Simulation summary

Task: estimate the HSE06 result for Sr3SbBO3 [P63/mmc].
Answer: calculated bandgap 2.93 eV

Task: estimate the r²SCAN result for CaAlSiH [P3m1].
Answer: magnetic moment per atom 0.00 μB/atom

Task: estimate the HSE06+D3 result for AgInSnSe4 [I-4].
Answer: calculated bandgap 1.58 eV
When AgInSnSe4 (tetragonal) is measured, the band gap is 0.94 eV.

Q: What does ensemble Monte Carlo (on r2SCAN's valleys corrected by HSE06) give for orthorhombic Cu2ZnSiS4?
A: The (v_peak − v_d(2E_peak))/v_peak for electrons is 11 %, the peak electron drift velocity is 1.43 10⁷ cm/s, the applied field needed to bring electrons to 90% of their highest drift velocity is 33 kV/cm, the longitudinal electron mobility (∥ E, Monte Carlo) is 610 cm2/V·s, the average energy per electron in an electric field of 100 kV/cm is 0.304 eV and the mean electron velocity over the first 50 nm of travel (E = 100 kV/cm) is 1.95 10⁷ cm/s.

Q: What does r2SCAN+rVV10 give for Ge5Se6 [C2/m]?
A: The formation enthalpy is -0.17 eV/atom.

Task: estimate the r²SCAN result for HoFeC2 [Amm2].
Answer: V/N 12.1 A^3/atom

Q: What does r2SCAN+rVV10 give for Cu2MgSiTe4 [I-42m]?
A: The theoretical density is 5.22 g/cc, the E_compound − E_competing phases is 25 meV/atom and the cohesive energy is 3.41 eV/atom.

Task: estimate the HSE06 result for NaNbO3 [R3c].
Answer: frequency of the highest optical mode at Γ calculated with the HSE06 hybrid functional, neglecting LO–TO splitting 942 cm⁻¹, IR intensity of the strongest mode (HSE06) 2662 km/mol per formula unit, volume-normalized sum of all IR mode intensities calculated with HSE06 139.53 km/mol per Å³, relative contribution of the most intense peak to the total infrared intensity at the HSE06 level 32 % and strongest IR-active phonon frequency from the HSE06 hybrid functional 559 cm⁻¹

Q: What does r²SCAN give for the (101) surface of Pd5CdP [P4/mmm]?
A: The workfunction is 4.48 eV.

Q: What does r2SCAN+rVV10 give for HgSb2 [P-3m1]?
A: The theoretical density is 8.61 g/cc, the E_compound − E_competing phases is 41 meV/atom, the cohesive energy is 2.07 eV/atom and the DOS at the Fermi level is 0.32 per eV per atom.

Task: estimate the r²SCAN result for the (0001) surface of CaCu5-type LaCu5 [P6/mmm].
Answer: surface energy per unit area 1.35 J/m^2

Task: estimate the QSGW result for RhGeS [P21/c].
Answer: minimum vertical gap E_g,dir in qsGW 0.70 eV

Q: What does r²SCAN give for the (310) surface of Hf3Al2 [P42/mnm]?
A: The surface energy per unit area is 1.96 J/m^2.

Task: estimate the r²SCAN result for CdGa4Sb4S [R3m].
Answer: theoretical density 5.36 g/cc, E_compound − E_competing phases 8 meV/atom and cohesive energy 2.89 eV/atom

Task: estimate the r2SCAN+rVV10 result for InSnS3 [R-3].
Answer: r2SCAN phonon thermal conductivity in the a direction at 300 K from Boltzmann transport theory 4.91 W/(m·K), lattice thermal conductivity along the b axis at 300 K (BTE, r2SCAN) 4.91 W/(m·K), c-axis phonon thermal conductivity κ_ph at T = 300 K (Boltzmann transport equation, r²SCAN meta-GGA) 0.80 W/(m·K), phonon mean free path at 50% cumulative lattice thermal conductivity at 300 K (BTE, r2SCAN) 44.4 nm, Tr(κ_L)/3 of the isotopically pure material at 300 K (BTE, r2SCAN functional) 3.58 W/(m·K) and fractional four-phonon contribution to the inverse lifetime of heat-carrying phonons at 300 K from Boltzmann transport theory at the r2SCAN level 8.7 %

Q: What does r²SCAN give for Sc2Nb3Si3 [Cmcm]?
A: The V/N is 17.3 A^3/atom.